DFT results

Task: estimate the Boltzmann equation in PET-OMat, on a structure that the potential relaxed and DFT didn't, with Cu's mass set to 197 result for GdCuO2 [R-3m] (temperature: 300, mass of: Cu, mass: 197.0) (remark: without scattering by spins).
Answer: MLIP-based phonon thermal conductivity in the b direction at 300 K from Boltzmann transport theory with one element's mass artificially altered 9.53 W/(m K) and lattice thermal conductivity along the c axis at 300 K (BTE, machine-learning potential) with the atomic mass of one element changed 14.51 W/(m K)